Within hybrid DFT (HSE06), the Ni-Au-Sn-Bi compound NiAuSnBi (P3m1) is found to have an electronic DOS in a window of about ±0.2 eV centered on the Fermi energy of 0.359 states/eV per atom and an average Fermi velocity of 9.669 10⁵ m/s.